Calculated properties

Compound  Case  Method  Hirshfeld charge on each S atom [e]  Hirshfeld spin population on each S atom
gaseous S2⁻  doublet, anion of: disulfur  ωB97X-D3(BJ)  -0.50  0.50